Calculated properties

Formula; Symmetry; System; Functional; Result
Sr2Bi2O2Se3; C2/m; under biaxial strain of +3% in the (001) plane; HSE; "lattice constant a 14.01 Å; lattice constant b 4.216 Å; lattice constant c 9.583 Å; density 6.147 g/cm³; mean distance to the nearest neighbour 2.458 Å; shortest distance from Sr to its first shell of neighbours 2.477 Å"
NiCo6Ag; P4/mmm; -; r²SCAN; "lattice constant a 3.623 Å; lattice constant c 7.105 Å; density 9.260 g/cm³; mean distance to the nearest neighbour 2.484 Å; shortest distance from Ag to its first shell of neighbours 2.562 Å; longest distance from Ag to its first shell of neighbours 2.619 Å"
C10H8N2S2; P21/c; -; HSE06+D3; "lattice constant a 8.143 Å; lattice constant b 6.518 Å; lattice constant c 9.800 Å; density 1.518 g/cm³; mean distance to the nearest neighbour 1.236 Å; β of the conventional cell 112.1 °"
Hg2Cd3Se4Te; Imm2; under biaxial strain of -2% in the (100) plane; r²SCAN; "lattice constant a 4.518 Å; lattice constant b 4.340 Å; lattice constant c 30.38 Å; density 6.589 g/cm³; mean distance to the nearest neighbour 2.668 Å; shortest distance from Cd to its first shell of neighbours 2.641 Å"